Computed values

1. pristine (010) facet of Pnma NiSi (smallest lattice constant b), surface Ni atom (bonded to 4 Si, and to 2 C of the adsorbate; 0.2 Å above the adsorbate-free surface's top heavy atom) beside adsorbed MgCp2 (with a ligand detached from its metal), 0.89 nm⁻² coverage: PBEsol ΔSCF on r2SCAN+rVV10 geometries (remark: its lab check passed, but had no case like this; the thin slab distorts; the surface is metastable, as it has a lower form; partly dissociated, with a bond stretched by over 18%; at best metastable, as a reacted form is lower) ΔBE(Ni 2p3/2) vs. the substrate peak -0.66 eV